First-principles data

Ba3In2Bi3Sb in No. 8 by AM05 → D(E) averaged from about 0.4 eV below to about 0.4 eV above EF 0.261 states/eV per atom
Ti3MoFe2 in No. 123 by r²SCAN → D(E) averaged from about 0.4 eV below to about 0.4 eV above EF 0.625 states/eV per atom
B11 TiAg in No. 129, point defect Zr_Ti, 1 in 16 by r²SCAN → D(E) averaged from about 0.4 eV below to about 0.4 eV above EF 0.520 states/eV per atom
rock-salt TaC, point defect Sc_Ta, 1 in 27 by mBEEF → D(E) averaged from about 0.4 eV below to about 0.4 eV above EF 0.279 states/eV per atom
V2W2B3C in No. 8 by vdW-DF-cx → D(E) averaged from about 0.4 eV below to about 0.4 eV above EF 0.475 states/eV per atom
Mg2In9Ga in P4/mmm, Sn substituting for In (site 1 of 4), 5.56% Sn by HSE06 → D(E) averaged from about 0.4 eV below to about 0.4 eV above EF 0.390 states/eV per atom
Zr3Pd2Zn7 in C2/m by r²SCAN-L → D(E) averaged from about 0.4 eV below to about 0.4 eV above EF 0.832 states/eV per atom
IrSnSe4 in C2/m, Cl substituting for Se (next to 1 Ir and 2 Sn), 1 in 24 by optB88-vdW → D(E) averaged from about 0.4 eV below to about 0.4 eV above EF 0.556 states/eV per atom
PtAuBi6 in C2/m, neutral Au vacancy, 32-atom cell by PBEsol → D(E) averaged from about 0.4 eV below to about 0.4 eV above EF 0.496 states/eV per atom
In5Se8 in No. 119 by r²SCAN (remark: doubtful: the cells may differ in a second way, such as a distortion that only some of them made, so their differences needn't come from the stated change) → D(E) averaged from about 0.4 eV below to about 0.4 eV above EF 0.640 states/eV per atom
HfTiSb in No. 129, point defect Sn_Sb, 1 in 8 by r²SCAN → D(E) averaged from about 0.4 eV below to about 0.4 eV above EF 0.590 states/eV per atom
Hf8C3As2N3 in No. 164, point defect O_N (site 1 of 2), 16.7% O by PBEsol → D(E) averaged from about 0.4 eV below to about 0.4 eV above EF 0.251 states/eV per atom
PdBiSe in No. 198, neutral point defect H_i, 24-atom cell by AM05 → D(E) averaged from about 0.4 eV below to about 0.4 eV above EF 0.398 states/eV per atom
LaYCo2 in Amm2, neutral Co-on-Y antisite, 28-atom cell by r²SCAN → D(E) averaged from about 0.4 eV below to about 0.4 eV above EF 0.867 states/eV per atom, spin polarisation in the vicinity of the Fermi level -23.40 %, net μ_spin per cell 13.81 μ_B, largest single-site spin moment (m_max) 2.059 μ_B
NbGe2 in No. 153, point defect Cd_Ge, 1 in 18 by r²SCAN → D(E) averaged from about 0.4 eV below to about 0.4 eV above EF 0.326 states/eV per atom
skutterudite BaRu4Sb12, point defect Fe_Ru, 1 in 8 by optPBE-vdW → D(E) averaged from about 0.4 eV below to about 0.4 eV above EF 0.598 states/eV per atom, spin polarisation in the vicinity of the Fermi level -11.02 %, net μ_spin per cell 1.014 μ_B, largest single-site spin moment (m_max) 0.888 μ_B
FeB-type ZrSi by r²SCAN → D(E) averaged from about 0.4 eV below to about 0.4 eV above EF 0.290 states/eV per atom
Ga5NAs4 in Imm2, neutral As vacancy (site 1 of 2), 30-atom cell by HISS → D(E) averaged from about 0.4 eV below to about 0.4 eV above EF 0.116 states/eV per atom
ZrCu2Ga in No. 225, point defect Si_Ga, 1 in 8 by rev-vdW-DF2 → D(E) averaged from about 0.4 eV below to about 0.4 eV above EF 0.308 states/eV per atom
Hf6NbC7 in No. 166 by TM → D(E) averaged from about 0.4 eV below to about 0.4 eV above EF 0.196 states/eV per atom
TiSe in P-6m2, S substituting for Se, 1 in 18 by r²SCAN+D3(BJ)-ATM → D(E) averaged from about 0.4 eV below to about 0.4 eV above EF 0.308 states/eV per atom
Mn2CoNi in No. 119 by optPBE-vdW (remark: doubtful) → D(E) averaged from about 0.4 eV below to about 0.4 eV above EF 1.070 states/eV per atom, spin polarisation in the vicinity of the Fermi level -14.10 %, largest single-site spin moment (m_max) 2.388 μ_B
Y2IrNi3As4 in No. 115, point defect Pb_As (site 1 of 3), 1 in 16 by LAK → D(E) averaged from about 0.4 eV below to about 0.4 eV above EF 0.487 states/eV per atom
Y3CuAl3Ge2 in No. 157 by HSE06 → D(E) averaged from about 0.4 eV below to about 0.4 eV above EF 0.323 states/eV per atom